Formula; Space group; Case; Functional; Remark; Surface energy per unit area [J/m2]
TaReO6; R-3; (10-11) surface; r2SCAN+rVV10; may be polar; 1.24
L10 MnNi; No. 123; (101) surface; PBE; -; 2.08
CdI; No. 164; (0001) surface; r2SCAN+rVV10; -; 0.10
Ge2TeSeS2; C2; (001) surface; r2SCAN+rVV10; -; 0.45